P at the Σ7 (0001) twist grain boundary in hcp Ru, substituting for Ru 1.1 Å from the boundary plane, one solute atom per 1.33 nm² by r2SCAN (remark: this method missed its lab check) → segregation energy from a substitutional site in bulk Ru (negative if bound) -0.35 eV